rhombohedral K$_2$PdTe$_3$O$_{12}$ (R$\bar{3}$m) by r2SCAN meta-GGA => ratio of bulk to shear moduli (K/G) 1.41, longitudinal elastic wave velocity (v$_l$) 6.75 km/s, S-wave velocity V$_S$ 4.08 km/s, mean acoustic wave velocity 4.51 km/s, θ$_{Debye}$ 555 K, minimum lattice thermal conductivity 1.4 W/m-K
monoclinic Ba$_3$NiC$_4$ (C2/m) by r2SCAN meta-GGA (remark: metallic, and in good metals electrons carry most of the heat) => ratio of bulk to shear moduli (K/G) 2.61, longitudinal elastic wave velocity (v$_l$) 3.67 km/s, S-wave velocity V$_S$ 1.85 km/s, mean acoustic wave velocity 2.07 km/s, θ$_{Debye}$ 223 K, minimum lattice thermal conductivity 0.54 W/m-K
monoclinic ScIn$_3$S$_6$ (P2$_1$/m) by r2SCAN meta-GGA => ratio of bulk to shear moduli (K/G) 2.58, longitudinal elastic wave velocity (v$_l$) 4.81 km/s, S-wave velocity V$_S$ 2.43 km/s, mean acoustic wave velocity 2.72 km/s, θ$_{Debye}$ 294 K, minimum lattice thermal conductivity 0.71 W/m-K
ScIn2VO6 (R3) by r2SCAN+U => ratio of bulk to shear moduli (K/G) 3.43, longitudinal elastic wave velocity (v$_l$) 6.63 km/s, S-wave velocity V$_S$ 3.04 km/s, mean acoustic wave velocity 3.43 km/s, θ$_{Debye}$ 448 K, minimum lattice thermal conductivity 1.4 W/m-K
VFeCoGe (F-43m) by r2SCAN meta-GGA (remark: metallic, and in good metals electrons carry most of the heat) => ratio of bulk to shear moduli (K/G) 2.29, longitudinal elastic wave velocity (v$_l$) 6.35 km/s, S-wave velocity V$_S$ 3.34 km/s, mean acoustic wave velocity 3.73 km/s, θ$_{Debye}$ 490 K, minimum lattice thermal conductivity 1.4 W/m-K
tetragonal Zr$_4$MnZn$_3$ (P4/mmm) by r2SCAN meta-GGA (remark: metallic, and in good metals electrons carry most of the heat) => ratio of bulk to shear moduli (K/G) 2.46, longitudinal elastic wave velocity (v$_l$) 4.75 km/s, S-wave velocity V$_S$ 2.44 km/s, mean acoustic wave velocity 2.73 km/s, θ$_{Debye}$ 307 K, minimum lattice thermal conductivity 0.77 W/m-K
tetragonal BaCu$_2$GaGe (P4/nmm) by r2SCAN meta-GGA (remark: metallic, and in good metals electrons carry most of the heat) => ratio of bulk to shear moduli (K/G) 2.21, longitudinal elastic wave velocity (v$_l$) 3.88 km/s, S-wave velocity V$_S$ 2.06 km/s, mean acoustic wave velocity 2.31 km/s, θ$_{Debye}$ 252 K, minimum lattice thermal conductivity 0.60 W/m-K
CdBiSb (C2) by r2SCAN+rVV10 (remark: metallic, and in good metals electrons carry most of the heat) => ratio of bulk to shear moduli (K/G) 2.84, longitudinal elastic wave velocity (v$_l$) 2.54 km/s, S-wave velocity V$_S$ 1.25 km/s, mean acoustic wave velocity 1.40 km/s, θ$_{Debye}$ 133 K, minimum lattice thermal conductivity 0.29 W/m-K